Co in Fm-3m, close-packed B-type step (triangular microfacet) on the (111) surface, obtained from the unreconstructed stepped (221) surface with single-layer steps and 7.1 Å terraces / LDA on rescaled PBEsol geometries (remark: such dipoles came out smaller than the few measured ones) / electric dipole moment of one repeat length of step (positive for work function change ΔΦ < 0) 0.194 D